Relaxed structures from a DFT study of interstitial O near the interface of amorphous Al2O3 on amorphous InGaZn4O7

They can include metastable forms and reference structures, such as a clean host or a free molecule. Learned potentials proposed many of the starting structures, and made any amorphous part.

A periodic cell (Al52Ga11In11O156Zn44), relaxed in r2SCAN:
274
Lattice="11 0 0 0 11 0 0 0 25.5228" pbc="T T T"
Zn 3.509 4.377 0.049
O 5.429 3.755 0.088
Zn 0.621 1.397 0.217
O 8.533 7.688 0.197
Al 10.591 4.579 0.396
Zn 2.194 6.923 0.433
Zn 5.071 8.65 0.389
Ga 6.647 0.447 0.542
In 7.492 5.783 0.629
Zn 10.472 7.811 0.581
O 7.01 9.676 0.6
O 3.192 8.812 0.83
Zn 8.631 2.277 1.411
O 5.988 7.165 1.432
O 3.977 1.759 1.52
O 2.97 5.561 1.472
O 10.445 1.536 1.829
O 7.731 3.976 2.028
O 6.895 1.342 2.132
In 7.731 8.409 2.144
In 5.662 3.134 2.207
O 10.796 4.452 2.182
O 0.868 7.535 2.152
Zn 4.439 6.496 2.391
Zn 1.336 5.639 2.621
O 8.731 6.606 2.626
Zn 2.336 8.869 2.674
O 1.695 10.692 2.79
Zn 10.757 10.851 2.779
Ga 3.08 0.926 2.907
O 9.534 9.356 2.946
Zn 0.345 2.726 3.178
O 4.89 4.839 3.291
In 8.947 4.78 3.625
Zn 10.453 7.662 3.568
O 3.787 7.88 3.638
O 2.211 2.415 3.71
O 6.939 9.564 3.66
Zn 6.309 0.596 3.841
O 4.391 10.965 3.779
O 5.454 2.483 4.362
Zn 5.238 8.956 4.431
O 1.963 5.428 4.469
In 3.454 3.805 4.641
Ga 8.652 10.011 4.585
O 10.212 3.324 4.717
O 10.299 0.158 4.779
Zn 5.752 5.733 4.799
O 0.925 8.374 4.854
O 9.968 6.26 5.083
Zn 2.595 7.273 5.089
O 7.68 0.438 5.337
O 7.569 4.987 5.255
Zn 0.938 10.292 5.39
Zn 4.294 0.558 5.636
O 6.365 7.362 5.561
In 0.39 4.787 5.766
O 8.943 8.617 5.756
Zn 9.454 1.586 5.892
Ga 8.142 6.842 5.897
O 4.662 4.653 6.075
O 2.458 0.244 6.171
In 6.459 3.228 6.16
O 5.048 9.769 6.197
In 10.75 7.903 6.618
O 1.869 3.57 6.66
O 3.29 7.727 6.826
Zn 6.642 10.812 6.889
O 5.4 1.465 7.002
Zn 1.573 1.653 7.047
O 8.219 2.464 7.131
Zn 5.398 8.151 7.221
O 0.623 6.145 7.442
O 0.778 9.514 7.411
Zn 2.922 9.614 7.37
O 10.742 1.494 7.577
O 8.779 6.909 7.721
Zn 4.712 5.133 7.953
O 6.28 4.053 8.189
Zn 2.388 6.805 8.225
O 6.785 9.624 8.405
Zn 9.741 2.876 8.526
Ga 2.015 3.858 8.517
O 5.627 6.769 8.529
Zn 4.281 1.211 8.561
Zn 0.087 10.852 8.624
Zn 7.04 2.374 8.778
Zn 7.328 5.637 8.842
O 2.611 2.143 8.89
Zn 10.284 5.73 8.949
O 3.893 10.328 8.914
O 3.158 5.143 9.125
In 8.382 8.529 9.143
O 8.828 4.487 9.319
O 0.438 4.014 9.419
O 9.552 10.168 9.678
O 2.394 7.769 9.833
O 5.732 1.427 9.919
O 8.604 2.072 10.066
Zn 5.737 10.255 10.055
O 1.205 0.004 10.234
O 10.46 7.186 10.217
O 7.558 7.097 10.41
Zn 5.548 7.308 10.382
In 2.886 9.646 10.68
Ga 8.602 0.403 10.813
In 2.184 1.733 10.972
Ga 1.103 7.306 11.024
Ga 8.467 3.714 11.092
Zn 3.501 5.148 11.214
O 4.803 8.875 11.235
O 6.646 3.95 11.322
O 7.218 10.384 11.327
Ga 5.457 2.515 11.371
Zn 0.451 4.442 11.373
Zn 10.826 10.027 11.389
O 3.753 3.228 11.515
Zn 9.013 6.99 11.717
O 3.518 0.353 11.812
O 9.642 4.986 11.817
O 4.968 6.182 11.938
O 1.733 5.827 12.03
O 1.228 8.849 12.016
O 9.824 0.469 12.176
O 0.77 2.706 12.154
O 9.436 8.693 12.612
Zn 6.52 5.363 12.741
O 8.495 2.689 12.874
Zn 4.765 7.89 12.975
Zn 7.771 9.608 13.004
O 5.689 1.666 13.111
Ga 10.223 2.03 13.121
Al 4.163 0.592 13.408
O 8.043 6.295 13.597
Zn 0.042 8.638 13.661
Zn 9.708 5.349 13.774
O 3.046 7.608 13.88
Zn 4.351 3.342 14.008
Al 2.033 6.152 14.001
Ga 7.15 2.481 14.106
Zn 1.614 2.756 14.123
O 6.372 8.361 14.091
O 2.772 4.515 14.2
O 0.245 6.737 14.214
O 3.244 1.744 14.269
O 6.226 4.137 14.296
O 4.264 10.046 14.326
O 0.237 1.317 14.424
O 10.573 3.801 14.363
O 7.275 10.647 14.6
O 1.26 9.678 14.788
Al 2.886 8.997 14.948
Al 7.613 7.37 14.965
Al 5.824 9.805 15.238
Al 0.415 0.045 15.535
O 7.806 1.924 15.767
O 9.083 7.905 15.836
Al 8.162 0.221 15.977
Al 5.928 4.838 16.029
O 4.39 5.794 15.994
O 1.862 6.107 15.957
O 9.768 10.5 15.981
O 4.665 3.34 16.128
Al 10.798 3.848 16.083
Al 3.003 4.529 16.101
Al 0.224 6.799 16.05
O 1.537 3.323 16.207
O 6.899 6.412 16.238
O 5.411 0.22 16.514
O 10.142 5.491 16.577
O 3.19 8.567 16.624
O 6.325 8.899 16.691
O 7.432 4.197 16.927
O 1.051 0.526 17.025
Al 9.77 9.033 16.978
Al 4.954 1.864 17.05
O 0.378 8.277 17.083
O 9.9 2.901 17.192
Al 3.52 6.571 17.405
Al 1.682 2.045 17.455
Al 8.015 2.608 17.516
Al 8.55 5.439 17.494
O 7.771 10.963 17.712
O 3.372 1.61 17.812
Al 6.431 7.476 17.817
O 3.043 4.825 17.873
Al 1.95 8.792 17.898
Al 6.108 10.241 17.951
O 6.237 2.387 18.222
O 5.043 6.551 18.442
O 7.805 6.632 18.585
O 2.454 7.301 18.641
O 9.524 9.443 18.693
O 1.134 2.966 18.859
O 8.868 1.876 19.036
O 9.162 4.556 19.031
O 2.247 10.161 19.011
Al 3.442 0.443 19.11
Al 10.248 3.086 19.05
O 5.984 8.826 19.091
O 5.161 0.147 19.245
Al 8.933 0.126 19.23
Al 2.519 4.242 19.415
Al 5.748 3.115 19.758
O 3.988 3.292 20.005
O 1.142 5.311 20.035
O 6.494 4.7 20.082
Al 8.213 5.593 20.139
Al 5.196 5.915 20.091
Al 10.009 8.469 20.072
O 0.74 8.42 20.199
O 10.74 0.244 20.364
Al 2.063 6.969 20.352
O 9.414 6.923 20.467
O 3.005 1.282 20.644
O 3.549 5.647 20.637
Al 5.021 8.636 20.583
Al 1.165 10.103 20.601
O 7.76 10.836 20.557
Al 6.095 0.337 20.838
O 10.539 3.043 20.891
O 3.301 8.321 21.02
O 5.751 2.018 21.161
O 5.848 7.158 21.203
O 2.46 0.125 21.331
Al 0.583 4.369 21.388
O 9.448 9.127 21.625
O 5.243 10.02 21.643
Al 10.702 1.471 21.695
Al 4.006 2.537 21.782
O 2.185 3.73 22.028
O 8.397 5.505 22.015
O 1.801 6.619 22.151
Al 9.035 7.268 22.185
Al 8.416 10.464 22.233
O 9.198 1.122 22.531
Al 3.271 5.298 22.504
O 0.885 10.007 22.611
O 4.632 4.005 22.776
Al 2.974 8.021 22.789
O 6.83 0.266 23.005
O 0.95 1.684 22.986
O 10.815 4.725 22.976
O 7.639 7.843 23.046
Al 2.192 0.308 23.11
O 3.851 1.217 23.148
Al 5.965 7.159 23.092
O 4.2 6.77 23.176
Al 8.937 4.535 23.341
O 10.41 7.442 23.314
O 7.525 3.336 23.378
Al 5.07 10.473 23.413
Al 7.862 1.621 23.566
Al 10.586 9.231 23.564
O 3.311 9.706 23.566
Al 0.808 6.331 23.688
Al 1.476 3.345 23.789
Al 5.972 4.137 23.935
O 8.947 9.902 23.923
O 2.232 5.088 24.084
O 5.774 8.798 24.101
O 6.476 5.794 24.2
O 1.919 7.789 24.268
Al 7.685 8.825 24.57
O 2.738 2.776 24.918
O 2.129 0.299 25.09
O 5.077 0.267 25.12
O 0.218 3.166 25.122
O 9.018 4.751 25.114
Al 2.104 9.449 25.052
Al 3.679 1.374 25.259
O 7.994 1.445 25.289
O 0.28 9.416 25.264
O 0.312 6.106 25.467

A periodic cell (Al52Ga11In11O156Zn44), relaxed in r2SCAN:
274
Lattice="11 0 0 0 11 0 0 0 25.5228" pbc="T T T"
O 2.157 0.299 0.001
Al 3.603 1.328 0.07
Zn 3.545 4.367 0.068
Zn 0.537 1.308 0.232
O 5.5 3.871 0.188
O 8.539 7.716 0.191
Al 10.663 4.55 0.369
Zn 2.225 6.946 0.401
Zn 5.067 8.615 0.406
Ga 6.634 0.479 0.53
Zn 10.494 7.869 0.47
O 6.992 9.708 0.603
In 7.54 5.785 0.685
O 3.186 8.813 0.811
O 5.993 7.174 1.448
Zn 8.605 2.291 1.464
O 2.975 5.575 1.459
O 3.928 1.868 1.722
O 10.411 1.541 1.862
O 6.85 1.356 2.136
O 7.738 3.966 2.095
O 0.853 7.578 2.104
In 7.73 8.427 2.143
O 10.83 4.451 2.16
In 5.673 3.178 2.296
Zn 4.443 6.498 2.402
Zn 1.333 5.678 2.597
O 8.681 6.581 2.581
Zn 2.34 8.877 2.654
Zn 10.722 10.875 2.818
O 9.528 9.351 2.963
O 1.666 10.665 3.045
Ga 3.034 0.94 3.071
Zn 0.325 2.76 3.19
O 4.865 4.863 3.349
Zn 10.474 7.675 3.551
O 3.784 7.892 3.634
In 8.935 4.807 3.66
O 6.94 9.565 3.674
Zn 6.311 0.591 3.845
O 2.151 2.424 3.823
O 4.403 10.959 3.804
O 5.438 2.484 4.42
Zn 5.227 8.97 4.448
O 1.943 5.459 4.454
Ga 8.648 10.013 4.609
O 10.198 3.361 4.73
In 3.414 3.84 4.697
O 10.286 0.158 4.805
O 0.926 8.37 4.847
Zn 5.731 5.765 4.851
O 9.944 6.299 5.052
Zn 2.601 7.288 5.096
O 7.668 0.442 5.345
O 7.555 5.014 5.29
Zn 1.026 10.319 5.263
O 6.365 7.395 5.58
Zn 4.336 0.604 5.663
In 0.375 4.832 5.763
O 8.934 8.644 5.806
Zn 9.448 1.583 5.91
Ga 8.138 6.868 5.929
O 2.486 0.288 6.146
O 4.65 4.67 6.112
In 6.457 3.253 6.186
O 5.013 9.783 6.213
O 1.863 3.601 6.642
In 10.765 7.971 6.619
O 3.296 7.72 6.834
Zn 6.641 10.803 6.89
Zn 1.55 1.672 6.997
O 5.433 1.471 7.055
O 8.219 2.479 7.133
Zn 5.405 8.164 7.246
Zn 2.943 9.632 7.34
O 0.605 6.19 7.421
O 0.84 9.543 7.397
O 10.74 1.507 7.573
O 8.758 6.911 7.747
Zn 4.694 5.129 7.994
O 6.263 4.046 8.218
Zn 2.373 6.823 8.236
O 6.754 9.576 8.365
Zn 9.73 2.888 8.52
Ga 2.004 3.855 8.505
O 5.614 6.763 8.545
Zn 4.259 1.21 8.573
Zn 0.117 10.861 8.604
Zn 7.014 2.35 8.773
Zn 7.313 5.643 8.848
O 2.587 2.136 8.869
Zn 10.252 5.751 8.913
O 3.878 10.322 8.93
O 3.127 5.143 9.136
In 8.35 8.542 9.189
O 8.807 4.489 9.321
O 0.406 4.029 9.363
O 9.572 10.167 9.633
O 5.714 1.408 9.934
O 2.401 7.739 9.87
Zn 5.689 10.232 10.013
O 8.584 2.061 10.053
O 10.468 7.169 10.214
O 1.19 10.988 10.244
O 7.544 7.081 10.432
Zn 5.531 7.292 10.394
In 2.867 9.625 10.699
Ga 8.601 0.381 10.771
In 2.175 1.712 10.956
Ga 8.44 3.709 11.074
Ga 1.093 7.294 11.056
Zn 3.467 5.142 11.232
O 7.256 10.254 11.172
O 6.623 3.928 11.341
Zn 0.429 4.451 11.31
O 4.797 8.861 11.256
Ga 5.413 2.513 11.364
Zn 10.796 9.993 11.381
O 3.71 3.215 11.491
Zn 9.033 6.95 11.702
O 3.508 0.336 11.812
O 9.628 4.966 11.806
O 4.959 6.152 11.936
O 1.701 5.798 12.047
O 1.213 8.843 12.031
O 0.744 2.716 12.085
O 9.782 0.45 12.168
O 9.435 8.662 12.572
Zn 6.498 5.337 12.756
O 8.491 2.693 12.861
Zn 7.687 9.448 12.867
Ga 10.231 2.039 13.046
Zn 4.771 7.849 12.98
O 5.637 1.676 13.104
Al 4.14 0.542 13.416
O 8.03 6.23 13.611
Zn 0.016 8.702 13.711
Zn 9.713 5.327 13.756
O 3.07 7.508 13.886
Al 1.979 6.108 14.034
Ga 7.116 2.487 14.06
Zn 1.601 2.768 14.094
Zn 4.311 3.275 14.06
O 6.415 8.313 14.096
O 2.736 4.461 14.216
O 0.2 6.768 14.192
O 0.264 1.328 14.338
O 3.2 1.669 14.294
O 6.176 4.104 14.32
O 4.318 9.983 14.312
O 7.205 10.681 14.349
O 10.6 3.803 14.363
O 1.446 9.691 14.714
Al 2.975 8.899 14.944
Al 7.614 7.288 14.986
Al 5.885 9.802 15.221
Al 0.546 0.022 15.394
Al 8.457 0.218 15.388
O 9.939 10.258 15.388
O 7.903 1.857 15.663
O 9.063 7.82 15.885
O 4.319 5.707 16.016
O 1.731 6.015 15.956
Al 0.082 6.81 16.024
Al 10.794 3.855 16.091
Al 2.929 4.467 16.136
Al 5.87 4.77 16.055
O 1.504 3.261 16.242
O 4.604 3.255 16.161
O 6.834 6.349 16.239
O 5.368 0.168 16.525
O 10.074 5.458 16.587
O 3.197 8.407 16.616
O 6.209 8.842 16.692
O 7.394 4.117 16.933
Al 9.687 9.145 16.909
O 0.828 0.534 16.986
O 0.317 8.305 17.005
O 8.307 10.446 16.966
Al 4.845 1.774 17.093
O 9.876 2.916 17.198
Al 8.024 2.516 17.444
Al 3.494 6.498 17.433
Al 1.589 1.976 17.482
Al 8.512 5.364 17.523
Al 6.376 7.407 17.794
Al 1.891 8.666 17.812
O 3.263 1.497 17.894
O 3.014 4.736 17.923
Al 5.863 10.126 17.963
O 7.559 10.802 18.131
O 6.199 2.288 18.188
O 5.013 6.457 18.436
O 7.739 6.568 18.591
O 2.39 7.213 18.638
O 9.611 9.459 18.725
O 2.142 10.048 18.849
O 1.091 2.891 18.911
O 8.856 1.798 18.978
Al 10.206 3.05 19.075
O 9.131 4.526 19.082
O 5.84 8.737 19.089
O 5.013 0.09 19.319
Al 3.258 0.355 19.26
Al 9.014 0.088 19.4
Al 2.489 4.158 19.476
Al 5.745 3.05 19.702
O 3.932 3.065 20.084
O 6.444 4.64 20.075
O 1.115 5.26 20.073
Al 5.183 5.883 20.096
Al 10.014 8.453 20.085
Al 8.168 5.582 20.158
O 0.731 8.366 20.227
O 10.678 0.245 20.36
Al 2.003 6.936 20.351
O 9.326 6.95 20.477
Al 1.168 10.106 20.478
O 3.551 5.547 20.642
Al 4.997 8.595 20.623
O 7.754 10.814 20.653
Al 6.072 0.293 20.825
O 2.432 0.393 20.828
O 10.511 3.005 20.936
O 3.277 8.314 21.019
O 5.888 2.013 21.134
O 5.832 7.112 21.217
Al 0.551 4.337 21.436
Al 10.729 1.434 21.73
O 9.503 9.155 21.667
O 5.301 9.956 21.684
Al 4.248 2.596 21.843
O 8.35 5.516 22.04
O 2.169 3.728 22.055
O 1.816 6.593 22.163
Al 9.008 7.269 22.204
Al 8.389 10.453 22.302
O 0.955 10.026 22.416
Al 3.264 5.302 22.521
Al 2.345 0.29 22.623
O 9.225 1.112 22.587
O 3.959 1.121 22.791
O 4.701 4.05 22.813
Al 2.95 8.037 22.785
O 1.059 1.593 22.973
O 10.766 4.769 22.983
O 7.613 7.915 23.023
O 6.832 0.279 23.101
Al 5.957 7.184 23.11
O 4.191 6.794 23.184
O 10.418 7.451 23.296
O 7.526 3.349 23.42
Al 8.93 4.554 23.363
Al 10.612 9.265 23.412
Al 5.07 10.543 23.419
O 3.257 9.817 23.524
Al 7.883 1.637 23.604
Al 0.801 6.317 23.683
Al 1.635 3.239 23.797
O 8.967 9.901 23.942
Al 6.014 4.188 24.015
O 2.261 5.055 24.108
O 5.739 8.829 24.125
O 6.522 5.847 24.226
O 1.918 7.833 24.253
Al 7.681 8.855 24.583
O 3.018 2.712 24.771
Al 2.106 9.543 25.041
O 5.026 0.382 25.127
O 0.388 3.134 25.136
O 9.053 4.7 25.148
O 0.285 9.499 25.128
O 8.019 1.461 25.326
O 0.325 6.114 25.451

A periodic cell (Al52Ga11In11O156Zn44), relaxed in r2SCAN:
274
Lattice="11 0 0 0 11 0 0 0 25.5228" pbc="T T T"
O 2.194 0.314 0.005
Al 3.644 1.337 0.061
Zn 3.582 4.394 0.086
Zn 0.574 1.332 0.224
O 5.538 3.918 0.187
O 8.567 7.745 0.197
Al 10.685 4.586 0.347
Zn 2.289 6.947 0.34
Zn 5.103 8.674 0.351
Ga 6.684 0.515 0.497
Zn 10.526 7.9 0.48
O 7.017 9.736 0.588
In 7.535 5.815 0.652
O 3.223 8.83 0.791
O 6.015 7.207 1.425
Zn 8.649 2.323 1.51
O 3.002 5.612 1.466
O 3.962 1.877 1.723
O 10.462 1.565 1.873
O 6.876 1.37 2.136
O 7.763 3.999 2.106
O 10.859 4.48 2.143
O 0.867 7.607 2.112
In 7.749 8.456 2.13
In 5.708 3.193 2.291
Zn 4.478 6.532 2.394
Zn 1.355 5.718 2.586
O 8.722 6.63 2.615
Zn 2.368 8.885 2.623
Zn 10.745 10.899 2.826
O 9.544 9.384 2.975
Ga 3.065 0.952 3.065
O 1.696 10.672 3.07
Zn 0.363 2.801 3.182
O 4.898 4.888 3.342
Zn 10.476 7.684 3.54
O 3.802 7.907 3.643
In 8.958 4.838 3.664
O 6.956 9.565 3.686
Zn 6.336 0.595 3.836
O 2.181 2.431 3.833
O 4.426 10.974 3.821
O 5.457 2.502 4.426
O 1.964 5.468 4.453
Zn 5.244 8.981 4.462
Ga 8.67 10.014 4.621
O 10.226 3.385 4.726
In 3.45 3.858 4.675
O 10.315 0.165 4.825
Zn 5.755 5.78 4.853
O 0.948 8.381 4.851
O 9.964 6.317 5.084
Zn 2.624 7.299 5.104
Zn 1.078 10.328 5.222
O 7.573 5.026 5.3
O 7.681 0.439 5.357
O 6.38 7.403 5.607
Zn 4.352 0.607 5.673
In 0.403 4.848 5.768
O 8.949 8.657 5.84
Zn 9.454 1.581 5.914
Ga 8.158 6.876 5.949
O 4.66 4.687 6.116
O 2.504 0.288 6.18
In 6.466 3.268 6.189
O 5.007 9.777 6.24
In 10.797 7.985 6.612
O 1.876 3.593 6.658
O 3.302 7.703 6.863
Zn 6.653 10.782 6.894
Zn 1.525 1.678 6.956
O 5.45 1.464 7.074
O 8.227 2.486 7.132
Zn 5.41 8.145 7.262
O 0.622 6.201 7.435
O 0.875 9.521 7.447
Zn 2.952 9.621 7.372
O 10.745 1.495 7.592
O 8.745 6.897 7.775
Zn 4.682 5.126 8.003
O 6.251 4.036 8.233
Zn 2.373 6.83 8.28
O 6.767 9.553 8.374
Zn 9.718 2.886 8.517
Ga 1.994 3.839 8.516
Zn 4.24 1.194 8.561
O 5.592 6.755 8.584
Zn 0.13 10.851 8.618
Zn 6.999 2.33 8.764
Zn 7.298 5.642 8.864
Zn 10.233 5.758 8.898
O 2.61 2.152 8.95
O 3.881 10.311 8.987
O 3.125 5.11 9.18
In 8.367 8.528 9.218
O 0.376 4.028 9.325
O 8.792 4.483 9.33
O 9.579 10.168 9.656
O 5.686 1.39 9.933
O 2.431 7.705 9.941
Zn 5.692 10.199 10.003
O 8.559 2.04 10.056
O 10.467 7.158 10.223
O 1.217 10.966 10.26
Zn 5.524 7.293 10.435
O 7.533 7.079 10.463
Ga 8.604 0.37 10.804
In 2.871 9.62 10.766
In 2.17 1.692 10.999
Ga 8.455 3.686 11.07
Ga 1.081 7.276 11.087
Zn 3.433 5.109 11.243
O 7.233 10.265 11.181
Zn 0.394 4.431 11.265
O 4.783 8.85 11.329
Ga 5.446 2.459 11.377
O 6.641 3.876 11.383
Zn 10.803 10.013 11.387
O 3.767 3.191 11.714
Zn 9.035 6.915 11.732
O 9.619 4.959 11.803
O 4.934 6.1 11.946
O 3.412 0.349 12.009
O 0.755 2.731 12.051
O 1.655 5.742 12.063
O 1.197 8.835 12.052
O 9.795 0.465 12.191
O 9.373 8.666 12.536
Zn 6.478 5.297 12.763
O 8.588 2.736 12.897
Zn 7.611 9.378 12.856
Zn 4.633 7.745 13.015
O 5.691 1.603 13.095
Ga 10.333 2.024 13.1
Al 4.224 0.457 13.538
O 8.012 6.134 13.619
Zn 10.941 8.71 13.672
Zn 9.631 5.12 13.77
Zn 4.325 3.301 13.87
O 2.923 7.361 13.932
Ga 7.178 2.426 14.022
Al 1.793 5.978 14.027
O 0.06 6.785 14.117
O 6.33 8.145 14.091
O 0.558 1.186 14.171
Zn 1.719 2.693 14.278
O 2.784 4.411 14.261
O 4.208 9.806 14.29
O 7.058 10.543 14.339
O 10.759 3.757 14.389
O 6.173 4.002 14.351
O 3.592 1.538 14.769
O 1.316 9.605 14.796
Al 2.831 8.781 14.942
Al 7.544 7.166 14.992
Al 5.765 9.6 15.196
O 9.811 10.311 15.422
Al 0.435 10.992 15.406
Al 8.217 0.02 15.513
O 8.099 1.768 15.556
O 8.96 7.871 15.82
O 1.304 5.698 15.885
Al 10.705 6.914 15.911
Al 0.121 4.213 16.084
Al 5.859 4.645 16.096
O 4.345 5.754 16.094
Al 3.055 4.428 16.215
O 1.688 3.193 16.261
O 4.595 3.309 16.304
O 6.948 6.122 16.285
O 5.372 0.065 16.375
O 9.806 5.495 16.436
Al 4.415 1.551 16.57
O 3.007 8.27 16.604
O 5.998 8.666 16.67
Al 9.486 9.228 16.933
O 0.576 0.585 16.983
O 7.369 3.837 17.04
O 0.113 8.27 17.011
O 10.22 3.126 17.145
O 7.943 10.303 17.076
Al 8.545 2.504 17.159
Al 1.451 1.95 17.498
Al 8.348 5.295 17.461
Al 3.544 6.603 17.513
O 3.099 1.293 17.759
Al 1.688 8.582 17.798
Al 6.189 10.21 17.804
Al 6.45 7.519 17.942
O 3.038 4.843 17.967
O 5.647 1.966 18.197
O 6.623 0.937 18.618
O 7.713 6.495 18.602
O 4.967 6.8 18.588
O 2.293 7.197 18.647
O 9.118 1.738 18.703
O 9.61 9.558 18.739
O 1.877 10.004 18.784
O 1.148 2.923 18.94
Al 3.138 0.167 19.134
Al 10.31 3.145 19.075
O 9.11 4.492 19.054
O 6.46 8.921 19.111
O 4.733 10.507 19.268
Al 9.247 0.172 19.459
Al 2.464 4.208 19.496
Al 5.555 3.086 19.62
O 6.316 4.653 19.969
O 3.818 3.099 20.098
O 1.078 5.282 20.087
Al 8.184 5.572 20.134
Al 9.975 8.473 20.063
Al 5.156 5.993 20.158
O 0.684 8.342 20.288
Al 6.141 0.312 20.413
O 10.766 0.303 20.424
Al 1.992 6.964 20.368
O 9.319 6.958 20.441
Al 5.081 8.827 20.41
Al 1.162 10.065 20.52
O 3.53 5.586 20.649
O 7.896 10.998 20.6
O 2.463 0.319 20.78
O 10.52 3.036 20.939
O 5.807 1.968 20.972
O 3.341 8.381 20.964
O 5.847 7.256 21.171
Al 0.533 4.385 21.47
O 9.463 9.188 21.628
O 5.508 10.084 21.599
Al 10.792 1.488 21.779
Al 4.276 2.572 21.807
O 8.332 5.52 21.992
O 2.132 3.791 22.087
O 1.844 6.63 22.163
Al 9.023 7.299 22.17
Al 8.389 10.531 22.281
O 0.974 10.032 22.432
Al 3.271 5.322 22.523
Al 2.4 0.281 22.579
O 9.3 1.163 22.634
Al 3.022 8.08 22.735
O 3.979 1.144 22.788
O 4.712 4.04 22.779
O 1.14 1.605 22.974
O 10.737 4.844 22.989
O 7.659 7.898 23.045
Al 5.979 7.248 23.053
O 6.924 0.335 23.195
O 4.226 6.805 23.152
O 10.436 7.491 23.264
Al 5.171 10.631 23.319
O 7.541 3.374 23.423
Al 8.909 4.611 23.359
Al 10.629 9.293 23.42
O 3.316 9.842 23.478
Al 7.964 1.682 23.653
Al 0.819 6.374 23.67
Al 1.687 3.258 23.81
O 8.999 9.925 23.92
Al 6.017 4.21 23.991
O 2.296 5.095 24.13
O 5.777 8.877 24.073
O 6.535 5.869 24.182
O 1.968 7.871 24.221
Al 7.713 8.883 24.563
O 3.057 2.742 24.796
Al 2.148 9.565 25.008
O 5.073 0.422 25.103
O 0.408 3.161 25.116
O 9.066 4.744 25.145
O 0.321 9.517 25.13
O 8.102 1.511 25.372
O 0.353 6.156 25.44
